Simulation summary

r2SCAN+SOC run on tetragonal La₂NBi(100) surface (space group P4/nmm), 7.2 Å thick layer (remark: doubtful) finished: electron work function = 2.73 eV
DFT-HSE06 run on AgPbAsS3 (space group P21/c) finished: calculated widest DOS gap near the Fermi level EF = 2.090 eV, calculated HOMO-LUMO energy gap ΔEHL = 2.090 eV
AM05 run on AgGaSe2O8 (space group C2/m), neutral Ag-on-Ga antisite, 48-atom cell (remark: doubtful: the moment doesn't fit the electron count, so bands are partly filled on this k-mesh) finished: total spin magnetic moment of the cell = 1.885 μB, largest on-site spin moment = 0.534 μB
DFT-r2SCAN run on monoclinic magnesium selenide (MgSe) (space group Cm) finished: conduction-band effective mass = 0.21 m₀